| Compound | Symmetry | Theory | Remark | Electron band mass [m_e] |
|---|---|---|---|---|
| AgCsLi2S4Sn2 | Cm, No. 8 | HSE06 | - | 0.73 |
| AsGePZn | Cc, No. 9 | MS-PBEl | - | 0.07 |
| Br4ClCs2ISn2 | Amm2, No. 38 | PBEsol | - | 0.12 |
| Ca2GaSbO6 | C2/m | PBEsol | - | 0.42 |
| CdHgZn2S4 | P-42m | PBEsol | - | 0.11 |
| Ba3O4Pt | I4/mmm, No. 139 | SOGGA11 | doubtful | 0.81 |
| AlPS3Se | P1, No. 1 | MS-PBEl | - | 1.00 |
| Hg3STe3Zn | Amm2, No. 38 | HISS | - | 0.06 |
| HgNa2S2 | I4/mmm, No. 139 | N12 | - | 0.37 |
| AlSeTe3TlZn | P1, No. 1 | r2SCAN+SOC | - | 0.36 |
| Au2BaTe4Ti | I222, No. 23 | PBEsol | - | 0.58 |
| In2SSe2 | Cc, No. 9 | r2SCAN | - | 0.18 |
| BaOSb2Sr3 | I4mm, No. 107 | v2-sregTM | - | 0.22 |
| Cs2MgI4 | I4/mmm | LDA | - | 0.40 |
| Ge2PbSeTe2 | P3m1, No. 156 | r2SCAN+rVV10 | - | 0.22 |
| MgO7Sb2Zn | C2, No. 5 | PBEsol+D3(BJ) | - | 0.30 |
| Ca6O8Sn | Fm-3m, No. 225 | PBEsol | - | 0.41 |
| MgOSrTe | P6_3mc, No. 186 | HISS | - | 0.31 |
| Mg2AsN3 | Cmc21 | MS-B86bl | - | 0.27 |
| Ag2Ba2S4Sc2SeTe | Amm2, No. 38 | r2SCAN | - | 0.99 |
| SrYAuSe3 | Cmcm | HISS | doubtful | 0.77 |
| LaLuSe3 | Pnma, No. 62 | r2SCAN+D3(BJ)-ATM | - | 1.09 |
| Pb2S2SnTe | P-3m1, No. 164 | r2SCAN | doubtful | 0.14 |
| AlO3Y | P2_1/m, No. 11 | mTASK | - | 0.98 |
| AsPdY | F-43m, No. 216 | PBEsol | - | 0.07 |
| Mg2Ge2P3Sb | C2 | MS1 | - | 0.25 |
| BiIn2S3SeY | Pm, No. 6 | HLE17 | - | 0.35 |
| Ge2Sb2S2Te3 | R3m | rVV10 | - | 0.24 |
| AlB2Ga2N5 | Imm2, No. 44 | SCAN | - | 0.44 |
| AsCuNa2S4 | I-42m, No. 121 | r2SCAN | - | 0.53 |
| Na2HgCl2Br2 | C2 | r2SCAN | - | 0.46 |
| Ge2Nb2O7 | C2/m, No. 12 | r2SCAN | doubtful | 1.38 |